According to r2SCAN, a neutral N interstitial in Nb7Ir6 (R-3m) (52-atom cell) has a N(E) within ~0.4 eV of E_F of 0.752 states/eV per atom.
According to r2SCAN, Cu6BiAsS8 (F-43m) has a N(E) within ~0.4 eV of E_F of 0.474 states/eV per atom and a formation energy referenced to the P-43m phases of Cu3AsS4 and Cu3BiS4 of 15.80 meV per atom.
According to PBEsol, the neutral Al_Ir defect (site 3 of 3) in La2Ir4AlSn3 (P-4m2) (30-atom cell) has a N(E) within ~0.4 eV of E_F of 0.539 states/eV per atom.
At the PBEsol level, NaCu4Se3S (P3m1) shows a N(E) within ~0.4 eV of E_F of 0.296 states/eV per atom.
At the BEEF-vdW level, the Sn_Al defect in ordered TiCo2Ga0.5Al0.5 (P4/mmm) (1 in 4) shows a N(E) within ~0.4 eV of E_F of 0.499 states/eV per atom, a spin polarisation near the Fermi level of 54.32 %, a net μ_spin per cell of 9.002 μ_B and a maximum site-projected spin moment of 0.774 μ_B.
According to HSE06, Nb substituting for Ti (site 3 of 7) in Ti7Cu3Al4 (P4mm) (14.3% Nb) has a N(E) within ~0.4 eV of E_F of 0.628 states/eV per atom.
At the r2SCAN level, the neutral H_i defect in CoNiAs (P-62m) (27-atom cell) shows a N(E) within ~0.4 eV of E_F of 0.620 states/eV per atom.
According to r2SCAN+SOC, the Al_Pt defect in Y2PtSi3 (P6/mmm) (1 in 4) has a N(E) within ~0.4 eV of E_F of 0.287 states/eV per atom.